First-principles data

1. Ba2AgAs [Fm-3m]: r²SCAN me* 0.15 m_e
2. CsCdBiCl6 [P312]: AM05 me* 1.24 m_e